* VSnS4 (C2/m, No. 12): PBE+D3(BJ) volume 19.5 Å³/atom
* rutile-type silicon dioxide, neutral O vacancy (V_{O}), 24-atom cell, Si-rich: PBE (remark: doubtful: it includes the strain energy of another functional's geometry) formation energy 2.33 eV
* wurtzite AlN (P63mc), (10-10) surface, 8.1 Å film: HSE06@PBE calculated band gap 3.75 eV [experiment: bulk AlN (wurtzite, P63mc): band gap 6.2 eV (300 K, direct)]
* monoclinic GaAlO3 (C2/m, No. 12), (100)-oriented surface, 5.8 Å film: PBE ionization potential 6.79 eV
* Na2Be2O3 (P21/c, No. 14), (001)-oriented surface, 9.8 Å film: PBEsol ionization potential 4.74 eV
* Si6C5Ge (P1, No. 1): LDA density of states within about 0.4 eV of the Fermi level 0.079 states/eV per atom
* A-type Y2O3 (P-3m1), (11-20) surface, 3.7 Å film: PBEsol (remark: doubtful: it includes the strain energy of another functional's geometry) surface energy 1.27 J/m2 [experiment: Y2O3 (cubic, Ia-3): mean surface energy 1.66 J/m² (surface enthalpy)]
* ordered W0.5Mo0.5O3 (P4mm, No. 99), neutral O vacancy (V_{O}) (next to 1 W), 32-atom cell: r2SCAN largest shift of a host atom 0.452 Å
* Ge2CO2 (I-4m2, No. 119), isolated sheet, 2 layers: MACE-MPA-0+D3(BJ) (machine-learned potential) cleavage energy 0.79 J/m2
* LAO (I4/mcm, No. 140), neutral La vacancy (V_{La}), 40-atom cell, from the pure elements: PBE formation energy 11.88 eV
* In5GaSe5S (P3m1, No. 156): HSE06@PBE calculated widest gap near the Fermi level 0.908 eV, calculated gap between filled and empty levels 0.908 eV
* MoVS4 (Pmmn, No. 59), isolated sheet, 1 layer: PBE+D3(BJ) cleavage energy 0.59 J/m2
* Pt4O4Se3S (P3m1, No. 156): vdW-DF-cx volume 14.7 Å³/atom
* NbMo, (010) film, about 9 Å thick ({110} on the underlying cubic axes), with Ta for the outermost Mo: PBE work function 4.67 eV
* LiPSe2 (Cc, No. 9), neutral P vacancy (V_{P}), under +2.4% of biaxial strain in the (100) plane (on the ordered crystal's own axes), 32-atom cell, from the pure elements: PBEsol+D3(BJ) (remark: doubtful: it includes the strain energy of another functional's geometry) formation energy 1.35 eV
* ordered Ga0.6Al0.4As0.8Sb0.2 (R3m, No. 160): PBEsol formation energy -0.27 eV/atom
* ThCu2 (P6/mmm, No. 191), (11-20)-oriented surface, 10.8 Å film: r²SCAN+SOC work function 3.71 eV
* ordered W0.125Mo0.875N (Cm, No. 8), neutral Mo vacancy (V_{Mo}) (site 4 of 5), 32-atom cell, from the pure elements: SCAN (remark: doubtful: it includes the strain energy of another functional's geometry) formation energy 1.01 eV
* Al4Te2SeS (Pm), Sn substituting for Al (site 1 of 4), under +0.5% of biaxial strain in the (100) plane (on the ordered crystal's own axes), 6.25% Sn: PBE net spin moment of the cell 1 μB, largest spin moment on one atom 0.149 μB
* Ti4Ni4Si3Ge (Pm): PBE density 6.008 g/cm³, mean distance to the nearest neighbour 2.412 Å, lattice constant a 6.189 Å, lattice constant b 3.685 Å, lattice constant c 7.068 Å, β of the conventional cell 90.28 °
* SnSSe (P21/m, No. 11): PBE+D3(BJ) lattice constant a 8.792 Å, lattice constant b 3.750 Å, lattice constant c 8.798 Å, density 5.281 g/cm³, mean distance to the nearest neighbour 2.625 Å, β of the conventional cell 95.04 °
* ordered Ba0.75Sr0.25 (Fm-3m, No. 225), neutral Ba vacancy (V_{Ba}) (next to 8 Ba), 32-atom cell: SCAN density of states within about 0.4 eV of the Fermi level 1.404 states/eV per atom
* ZnCuAl4O8 (F-43m, No. 216): optB86b-vdW (remark: doubtful: it includes the strain energy of another functional's geometry) energy of mixing from CuAl2O4 and ZnAl2O4 in the I41/amd structure 2.148 meV/atom
* MnFe2Pt4Ni5 (P4mm, No. 99), Au incorporated on the Ni sublattice (Au_{Ni}) (next to 4 Fe, 4 Ni and 4 Pt), 10% Au: PBEsol lattice constant a 3.787 Å, lattice constant c 10.67 Å, mean distance from the doped site to its 12 nearest neighbours 2.655 Å, change in volume per atom 2.392 %